splitting of C$_2$F$_3$I⁺ in vacuum into neutral CFI and the CF$_2$ cation, parent molecule: trifluoroiodoethylene by ωB97M-V//ωB97X-D3(BJ) (remark: not checked against measurements) => 0 K dissociation energy 5.89 eV
PHCl⁻ + Cl dissociation channel of isolated PHCl$_2$⁻ by ωB97M-V//ωB97X-D3(BJ) (remark: not checked against measurements) => 0 K dissociation energy 3.17 eV
gas-phase unimolecular decomposition of the SnF(OH) cation to the SnF cation and neutral OH by ωB97M-V//ωB97X-D3(BJ) (remark: not checked against measurements) => 0 K dissociation energy 1.10 eV
reaction POCl⁺(g) → PCl(g) + O⁺(g) by ωB97M-V//ωB97X-D3(BJ) (remark: not checked against measurements; unsure, as CCSD(T) disagrees) => 0 K dissociation energy 9.37 eV
gas-phase dissociation ZrCpBr⁺ → ZrBr + Cp⁺ by ωB97M-V//ωB97X-D3(BJ) (remark: not checked against measurements; a ground state's spin is unsure) => 0 K dissociation energy 7.09 eV
gas-phase dissociation C2F5CH=CH2⁺ → CF3CFCHCH2⁺ + F, parent molecule: 3,3,4,4,4-pentafluoro-1-butene by ωB97M-V//ωB97X-D3(BJ) (remark: not checked against measurements) => 0 K dissociation energy 2.03 eV
SiBr$_2$⁺ formation from gaseous SiOBr$_2$⁺ by neutral loss of O by ωB97M-V//ωB97X-D3(BJ) (remark: not checked against measurements) => 0 K dissociation energy 4.31 eV
gas-phase dissociation Pd(hfac)⁻ → Pd + hfac⁻, hfac: hexafluoroacetylacetonato by ωB97M-V//ωB97X-D3(BJ) (remark: not checked against measurements) => 0 K dissociation energy 0.58 eV
the gas-phase dissociation Zn(NH2)2⁻ → Zn(NH2) + NH2⁻ by ωB97M-V//ωB97X-D3(BJ) (remark: not checked against measurements; the ion is at best metastable) => 0 K dissociation energy 2.68 eV
breakup of the free diatomic anion NbI⁻ into Nb⁻ and a neutral iodine atom by ωB97M-V//ωB97X-D3(BJ) (remark: not checked against measurements; includes a large, rough spin-orbit shift; a ground state's spin is unsure; an atom's spin-orbit lowering may be too small) => 0 K dissociation energy 3.66 eV
the gas-phase dissociation LaH⁻ → La + H⁻ by ωB97M-V//ωB97X-D3(BJ) (remark: not checked against measurements; includes a large, rough spin-orbit shift; an atom's spin-orbit lowering may be too small) => 0 K dissociation energy 2.53 eV
gas-phase dissociation ZnMe2(SMe2)⁺ → ZnMe2⁺ + Me2S by ωB97M-V//ωB97X-D3(BJ) (remark: not checked against measurements) => 0 K dissociation energy 1.49 eV
gas-phase dissociation BCl3(PMe3)⁺ (in loosely held pieces) → BCl2(PMe3) + Cl⁺ by ωB97M-V//ωB97X-D3(BJ) (remark: not checked against measurements) => 0 K dissociation energy 8.94 eV
gas-phase dissociation Ru(allyl)I(CO)⁺ → Ru(allyl)I + CO⁺ by ωB97M-V//ωB97X-D3(BJ) (remark: not checked against measurements) => 0 K dissociation energy 8.02 eV
the gas-phase dissociation GeOCl⁻ → GeCl⁻ + O by ωB97M-V//ωB97X-D3(BJ) (remark: not checked against measurements) => 0 K dissociation energy 6.24 eV
splitting of SiCl$_2$(NCO)⁺ in vacuum into neutral SiCl$_2$ and the NCO cation by ωB97M-V//ωB97X-D3(BJ) (remark: not checked against measurements) => 0 K dissociation energy 7.14 eV
gas-phase dissociation GeF4(SMe2)⁺ (in loosely held pieces) → GeF3(SMe2)⁺ + F by ωB97M-V//ωB97X-D3(BJ) (remark: not checked against measurements) => 0 K dissociation energy 2.96 eV
gas-phase dissociation GaH3(NCMe)⁺ → GaH3 + MeCN⁺, NCMe: acetonitrile by ωB97M-V//ωB97X-D3(BJ) (remark: not checked against measurements) => 0 K dissociation energy 3.75 eV
dissociation of gas-phase SrCl⁺ into Sr⁺ and Cl by ωB97M-V//ωB97X-D3(BJ) (remark: not checked against measurements) => 0 K dissociation energy 4.42 eV
gas-phase dissociation Mo(iPr)F5⁻ → Mo(iPr)F4⁻ + F by ωB97M-V//ωB97X-D3(BJ) (remark: not checked against measurements) => 0 K dissociation energy 3.99 eV
gas-phase reaction PH(CF$_3$)⁻ → PH⁻ + CF$_3$ by ωB97M-V//ωB97X-D3(BJ) (remark: not checked against measurements) => 0 K dissociation energy 4.01 eV
SnBrI$_2$⁻ + I dissociation channel of isolated SnBrI$_3$⁻ by ωB97M-V//ωB97X-D3(BJ) (remark: not checked against measurements) => 0 K dissociation energy 1.00 eV
the gas-phase dissociation TaEtCl⁺ (rearranged) → TaEt⁺ (rearranged) + Cl by ωB97M-V//ωB97X-D3(BJ) (remark: not checked against measurements) => 0 K dissociation energy 4.87 eV
gas-phase dissociation Ru(EtCp)Me(CO)⁻ → RuMe(CO) + EtCp⁻ by ωB97M-V//ωB97X-D3(BJ) (remark: not checked against measurements) => 0 K dissociation energy 3.43 eV
the gas-phase dissociation VCl3(SMe)⁻ → VCl2(SMe) + Cl⁻ by ωB97M-V//ωB97X-D3(BJ) (remark: not checked against measurements; far from the other functionals) => 0 K dissociation energy 3.25 eV
gas-phase dissociation GeH2(C2H4)⁻ (rearranged) → GeH(C2H4)⁻ + H by ωB97M-V//ωB97X-D3(BJ) (remark: not checked against measurements) => 0 K dissociation energy 1.73 eV
gas-phase dissociation YCl3(NCMe)⁺ → YCl2(NCMe) + Cl⁺, NCMe: acetonitrile by ωB97M-V//ωB97X-D3(BJ) (remark: not checked against measurements) => 0 K dissociation energy 8.60 eV
gas-phase dissociation PCl2(OSiMe3)⁺ → PCl2 + OSiMe3⁺ (rearranged) by ωB97M-V//ωB97X-D3(BJ) (remark: not checked against measurements) => 0 K dissociation energy 1.53 eV
AsH$_2$AsH⁻ + H dissociation channel of isolated As$_2$H$_4$⁻, parent molecule: diarsane by ωB97M-V//ωB97X-D3(BJ) (remark: not checked against measurements) => 0 K dissociation energy 1.58 eV
gas-phase elimination of the OH⁻ anion from FeO(OH)⁻ to leave FeO by ωB97M-V//ωB97X-D3(BJ) (remark: not checked against measurements) => 0 K dissociation energy 4.28 eV
the gas-phase dissociation SbH⁻ → Sb⁻ + H by ωB97M-V//ωB97X-D3(BJ) (remark: not checked against measurements) => 0 K dissociation energy 2.71 eV
the gas-phase dissociation TiCp(NH2)3⁺ (rearranged) → TiCp(NH2)2⁺ + NH2 by ωB97M-V//ωB97X-D3(BJ) (remark: not checked against measurements) => 0 K dissociation energy 1.75 eV